Formula & Space group & Case & Method & Remark & Result \\
\hline
SiC (silicon carbide) & P6$_3$mc & substitutional Se on the Si site at the (4,4) quadruple Shockley stacking fault on the (0001) plane, 4H polytype, Zhdanov numbers counted towards the Si face, charge 0, relative to its cubic site in the bulk & r²SCAN (VASP) & not checked against measurements; a lower structure may be missing & relative defect energy ΔE at a hexagonal (h) site 0.9 Å from the fault mid-plane towards the anion-polar face 0.211 eV; site energy at 1.6 Å from the fault center toward the cation face (cubic stacking) -0.036 eV; site energy at 3.5 Å from the fault center toward the anion face (cubic stacking) 0.073 eV; site energy at 4.1 Å from the fault center toward the cation face (cubic stacking) 0.106 eV; site energy at 14.2 Å from the fault center toward the cation face (hexagonal stacking) 0.284 eV \\
amorphous phase of La$_2$Si$_2$O$_7$ & - & reaction La-O + H2O → La-OH + H-O of one molecule with one La-O bond, at one 2.51 Å bond picked as typical, with the attacked La bonded to 7 O, and the leaving O to 1 Si and 2 La at angles of 97° and 136° to the bond, before the molecule comes & r²SCAN+rVV10 & a learned potential made the glass & Bader charge on the attacked La atom 2.21 e; Bader charge on the leaving O atom -1.54 e \\
amorphous Ta$_2$O$_5$ surface with an OH density of 4.7 nm⁻² & - & acetic acid adsorbed, 1.27 nm² cell & r²SCAN+rVV10 & one patch of a glass that a learned potential made; the slab has a lower form & shortest distance from the molecule's O to the surface's Ta 2.16 Å; shortest distance from the molecule's H to the surface's O 1.44 Å; maximum O-H bond elongation upon adsorption 10 %; net Bader charge on the adsorbed molecule 0.02 e \\
low-cristobalite SiO$_2$(101) with surface Si–CH$_3$ species at an areal density of 4.9 nm⁻² & - & C atom (in C2H6N; bonded to 3 H and N; 0.2 Å above the adsorbate-free surface's top heavy atom; one of 2 alike) of reacted Sn(NMe2)4 (split into C7H21N3Sn (with CH3 from the slab, with no bond to the surface) and C2H6N (on Si)), coverage 0.61 per nm² & PBEsol ΔSCF on r²SCAN+rVV10 geometries & its lab check passed, but had no case like this; other products may be lower & C 1s XPS binding energy referred to the vacuum level of the surface before adsorption and calibrated to a single measured peak 289.95 eV \\
the reaction SiH2F* → SiH2* + F* on Si-terminated NbSi2(10-12) & - & - & r²SCAN+rVV10//rev-vdW-DF2 & not checked against measurements & energy of reaction with all species adsorbed separately -0.15 eV \\
reaction Sn(SiH$_3$)$_3$(g) + e⁻ → Sn(SiH$_3$)$_2$⁻(g) + SiH$_3$(g) & - & - & B2GP-PLYP-D3(BJ)//ωB97X-D3(BJ) & not checked against measurements & minimum energy thermochemically required for the reaction at 0 K 0.13 eV \\
thermal ALD of NiSi on Ni/Si-terminated NiSi(111) from Ni(tmeda)Cl2, then SiH2I2 & - & doses: 10 Pa for 2 s then 100 Pa for 10 s, with 5 s purges, tmeda: tetramethylethylenediamine & a mean-field microkinetic model on RPBE//rev-vdW-DF2 (worse than guessing on published processes) & this model missed its lab check; growth from the precursor alone may be false; the model has no sink for the precursor's carbon, so any that stays limits growth; some by-products' volatility is assumed; the precursor may be bound too weakly, as this method favours another spin; no growth of NiSi; that may be false, as this functional puts deposition too far uphill; not yet steady & net growth per cycle (GPC) of Ni at 100 °C 0.00 atoms/nm²; net growth per cycle (GPC) of Si at 100 °C 0.00 atoms/nm² \\
adsorbed Mo(CO)6 on Mo(110) with preadsorbed H at 11.4 atoms/nm² & - & 1.75 nm² surface supercell & rev-vdW-DF2 & - & shortest molybdenum-molybdenum bond from adsorbate to surface 2.71 Å; shortest C–Mo bond length between adsorbate and surface 2.02 Å; shortest O–Mo bond length between adsorbate and surface 2.13 Å; longest Mo–C bond in the adsorbed species 2.44 Å; longest C–O bond in the adsorbed species 1.36 Å \\